r2SCAN predicts that U2TiC2 in Cmce has a crystallographic density D_x of 13.33 g/cm^3, an energy above the lowest-energy combination of other phases of 74 meV/atom, a cohesive energy (E_coh) of 6.64 eV per atom and a DOS at E_F of 0.88 per eV per atom.